a single S adatom on Ta(100) by r2SCAN+rVV10 → minimum adatom–Ta distance in the ground-state adsorption geometry 2.56 Å, height above the topmost atom of the clean surface at the most stable adsorption site 1.13 Å, net Bader charge at the lowest-energy adsorption site -1.30 e, magnitude of the adatom's Hirshfeld magnetic moment (spin only) at the lowest-energy site 0.00 Bohr magnetons